DFT results

Cr3Se4, 2D form / PW91 / density of states within about 0.2 eV of the Fermi energy 0.514 states/eV per atom / spin polarization around the Fermi energy 81.94 % / largest single-site spin moment (m_max) 3.484 μB
tetragonal Ni2LaP2 (space group I4/mmm) / revPBE / density of states within about 0.2 eV of the Fermi energy 0.390 states/eV per atom
cubic AlCo (space group Pm-3m), fixed IrAl cell / PBEsol / density of states within about 0.2 eV of the Fermi energy 0.600 states/eV per atom / average electron speed at the Fermi level 2.680 10⁵ m/s / modulus of rigidity (Hill average) 65.82 GPa / modulus of elasticity (Hill average) 156.1 GPa / c11 142.6 GPa / c12 53.02 GPa [expt.: unstrained AlCo (B2, Pm-3m): Young's modulus 300 GPa (250 K)]
tetragonal Al3NiRhCo (space group P4mm), fixed IrRhNiAl3 cell / PBEsol / density of states within about 0.2 eV of the Fermi energy 0.444 states/eV per atom / spin polarization around the Fermi energy 12.01 % / largest single-site spin moment (m_max) 0.508 μB / direction-averaged ω_p 4.589 eV / ħω_p,ab 4.720 eV / mean ρ_0 × λ over crystal directions 12.85 10⁻¹⁶ Ω m²